Formula	Symmetry	System	Method	Remark	Electron effective mass [mₑ]
monoclinic Zr2Pt3Se10	C2/m	2D sheet, 2-layer stack	r²SCAN+D3(BJ)	-	0.63
trigonal KRhTe2	P-3m1	-	GGA-PBEsol	-	0.24
monoclinic BaSb2O4	C2/m	-	r²SCAN+D3(BJ)	doubtful: this method may have relaxed the cell to another structure than the given one	1.26
trigonal PbAl2ZrO6	P-3m1	-	GGA-PBEsol	-	1.41
tetragonal Ba4SnS5	I4/m	-	GGA-PBEsol	doubtful	0.44
trigonal MnPd2O6	P-31m	-	LDA	-	0.75
rhombohedral ordered Zn0.75Cd0.25Se2	R-3	-	GGA-PBEsol	doubtful	0.30
cubic Ca6HfSe2S6	Fm-3m	-	r²SCAN	-	0.57
tetragonal YAgS2	P-421m	-	optB86b-vdW	-	0.42
Sn4SeSTe2	Pm	-	r²SCAN	-	0.31
CsLiTeCl6	P312	-	HSE03	-	1.83
monoclinic SnGeO3	P21/c	2D sheet, 2-layer stack	r²SCAN	-	0.65
triclinic Sn2Si3GeSe12	P1	-	r²SCAN	-	0.45
tetragonal Cs2NiCl5	I4mm	-	r²SCAN	-	2.92
rhombohedral Cu2SnCl6	R3	2D sheet, 1L nanosheet	r²SCAN+D3(BJ)	-	0.55
monoclinic Hf3Pt2Se10	C2/m	-	vdW-DF-C09	-	0.60
monoclinic ordered InTe0.5Se0.5	Cm	-	LDA	-	0.18
YSc3GaN5	Imm2	-	GGA-PBEsol	-	0.28
PbCuF4	C2/m	-	optPBE-vdW	-	2.01
triclinic SiSbTe2S	P1	-	PBEsol+D3(BJ)	-	0.15
trigonal HgGaTeI	P3m1	-	HSEsol	-	0.13
TeAsCl	P3m1	-	HSE06+D3(BJ)	-	0.21
monoclinic Ga2Ge2O7	C2/c	-	r²SCAN	-	0.31
monoclinic ordered Rb0.5K0.5PbSb	Cm	-	GGA-PBEsol	doubtful: the gap is so narrow that the bands may be inverted	0.22
orthorhombic KHg2AlS4	I222	-	r²SCAN+D3(BJ)-ATM	-	0.28
monoclinic ScInS3	P21/m	2D sheet, 1L nanosheet	r²SCAN+D3(BJ)	-	0.70
Cd2ZnS2Te	Imm2	-	HSE12+SOC	-	0.15
monoclinic Sc3NO3	P21/m	-	r²SCAN+D3(BJ)-ATM	-	0.47
hexagonal Ca5MgSe6	P-62m	-	MS1	-	0.33
rhombohedral Li2TeI6	R-3	2D sheet, 2-layer stack	HSE06+D3	doubtful	1.51
monoclinic ordered CaAl0.25Ga0.75AsO	Cm	-	HSE	-	0.29
monoclinic ordered Ba0.5Sr1.5GeAs2	P21	-	r²SCAN	-	0.46